Simulation summary

When the (111) surface of TiTa3N4 (space group Pm-3m) (ending in half a plane of N over TiTa3) is calculated with r2SCAN, the mean tensile surface stress averaged over in-plane directions is 1.9 N/m. When cubic perovskite CsF₃Yb (110) (space group Pm-3m) (terminated by half a plane of CsYbF over 2 F) is calculated with r2SCAN, the mean tensile surface stress averaged over in-plane directions is 0.9 N/m.